First-principles data

crystal, symmetry, case, method, remark, result
ordered Mg0.5Hg0.25Zn0.25S, P3m1, -, PBEsol, -, formation energy -0.9 eV/atom
AlGaS3, R3m, -, rev-vdW-DF2, -, mean electron effective mass 0.28 m_e
Rb4HgP2, R-3m, -, r2SCAN, -, hole mass (harmonic mean over directions) 2.051 m_e
MoZrW2C4, P2/m, -, PBEsol, -, formation energy -0.2 eV/atom
WIr8, I4/mmm, -, HSE12s, -, density of states within about 0.2 eV of the Fermi level 0.562 states/eV per atom
ScHfP2, R-3m, -, HSE06, doubtful: it includes the strain energy of another functional's geometry, formation energy -1.6 eV/atom
La2Cu3Sn6, I4mm, -, PET-OMat-S (machine-learned potential), without LO-TO splitting, highest zone-center phonon frequency 214 cm-1
InYS2, Cmme, -, r2SCAN, -, density of states within about 0.2 eV of the Fermi level 0.146 states/eV per atom
MnRu2Li, Fm-3m, -, PBEsol, not the ground state, volume 12 Å³/atom
ordered Mg0.5Hg0.25Zn0.25Se0.75S0.25, Cm, at p = 1.5 GPa, r2SCAN, -, mean electron effective mass 0.17 m_e
GaBi5, C2/c, at p = 6 GPa, LDA, -, density of states within about 0.4 eV of the Fermi level 0.525 states/eV per atom
MnRhP, P-62m, -, PBEsol, -, elastic constant C13 149.5 GPa; elastic constant C33 279.8 GPa; elastic constant C44 103.5 GPa; largest spin moment on one atom 3.081 μB; Poisson's ratio (Hill average) 0.329; longitudinal speed of sound in a polycrystal 6.218 km/s